{"formula": "a-InGaZnO4 obtained at a quenching rate of 3 K ps⁻¹", "case": "Zn atom (bonded to 5 O; to 4 O without the defect; 3.97 Å from the defect) at an O vacancy holding one H (charge +1; as H on metal; the missing O was bonded to 1 In, 1 Ga and 2 Zn; nearest metals Zn at 1.7 Å, Zn at 1.8 Å, Ga at 2.1 Å, In at 3.0 Å and Zn at 3.2 Å)", "xc": "r2SCAN", "remark": "not checked against measurements; a learned potential made the glass; includes a lasting rearrangement of the glass; without the cell's charged background, about 0.2 eV higher per unit of positive charge; with the core hole its sign may differ", "initial-state ΔBE(Zn 1s) vs. the Zn mean in the defect-free film [eV]": -0.15, "change in the atom's initial-state Zn 1s binding energy on introducing the defect [eV]": -0.21}
{"formula": "amorphous indium gallium zinc oxide with an atomic ratio of In:Ga:Zn = 1:3:6", "case": "Zn atom (bonded to 5 O; 3.78 Å from the defect) at an O vacancy holding two H (charge +2; as one H on metal and a hydroxyl; the missing O was bonded to 1 In, 1 Ga and 2 Zn; nearest metals Ga at 1.9 Å, Zn at 2.0 Å, Zn at 2.2 Å, In at 3.1 Å and Ga at 3.5 Å)", "xc": "r2SCAN", "remark": "not checked against measurements; a learned potential made the glass; without the cell's charged background, about 0.2 eV higher per unit of positive charge; with the core hole its sign may differ", "initial-state ΔBE(Zn 1s) vs. the Zn mean in the defect-free film [eV]": -0.12, "change in the atom's initial-state Zn 1s binding energy on introducing the defect [eV]": -0.04}
{"formula": "amorphous In-Ga-Zn oxide (In:Ga:Zn = 1:1:2)", "case": "Zn atom (bonded to 4 O; 3.44 Å from the defect) at interstitial H (charge -1; as H on metal; nearest metals Zn at 1.7 Å, In at 1.9 Å, Zn at 3.2 Å, Ga at 3.3 Å and Ga at 3.3 Å)", "xc": "r2SCAN", "remark": "not checked against measurements; a learned potential made the glass; usually not the lowest form at this charge; without the cell's charged background, about 0.2 eV higher per unit of positive charge; with the core hole its sign may differ", "initial-state ΔBE(Zn 1s) vs. the Zn mean in the defect-free film [eV]": 0.17, "change in the atom's initial-state Zn 1s binding energy on introducing the defect [eV]": 0.08}
{"formula": "In-Zn-O in the amorphous phase (In:Zn at. ratio 1:1)", "case": "Zn atom (bonded to 4 O; 3.99 Å from the defect) at interstitial H (charge -1; as a hydroxyl; nearest metals Zn at 2.4 Å, Zn at 2.6 Å, Zn at 2.7 Å, Zn at 2.7 Å and Zn at 2.9 Å)", "xc": "r2SCAN", "remark": "not checked against measurements; a learned potential made the glass; it may ionize in a larger cell; metals trap two of the electrons, and in HSE06 such forms are almost never as stable as charge +1; includes a lasting rearrangement of the glass; without the cell's charged background, about 0.2 eV higher per unit of positive charge; with the core hole its sign may differ", "initial-state ΔBE(Zn 1s) vs. the Zn mean in the defect-free film [eV]": -0.14, "change in the atom's initial-state Zn 1s binding energy on introducing the defect [eV]": -0.07}
{"formula": "amorphous indium gallium zinc oxide with an atomic ratio of In:Ga:Zn = 1:1:4", "case": "Zn atom (bonded to 4 O; 2.44 Å from the defect) at an O vacancy (charge +2; the missing O was bonded to 1 In and 3 Zn; nearest metals In at 2.0 Å, Zn at 2.4 Å, Zn at 2.4 Å, Zn at 2.5 Å and Zn at 3.1 Å)", "xc": "r2SCAN", "remark": "not checked against measurements; a learned potential made the glass; without the cell's charged background, about 0.2 eV higher per unit of positive charge; with the core hole its sign may differ", "initial-state ΔBE(Zn 1s) vs. the Zn mean in the defect-free film [eV]": 0.17, "change in the atom's initial-state Zn 1s binding energy on introducing the defect [eV]": 0.38}
{"formula": "In-Zn-O in the amorphous phase (In:Zn at. ratio 1:3)", "case": "Zn atom (bonded to 4 O; 2.43 Å from the defect) at an O vacancy (charge +2; the missing O was bonded to 1 In and 3 Zn; nearest metals Zn at 2.1 Å, In at 2.2 Å, Zn at 2.3 Å, Zn at 2.4 Å and In at 3.4 Å)", "xc": "r2SCAN", "remark": "not checked against measurements; a learned potential made the glass; includes a lasting rearrangement of the glass; without the cell's charged background, about 0.2 eV higher per unit of positive charge; with the core hole its sign may differ", "initial-state ΔBE(Zn 1s) vs. the Zn mean in the defect-free film [eV]": 0.29, "change in the atom's initial-state Zn 1s binding energy on introducing the defect [eV]": 0.42}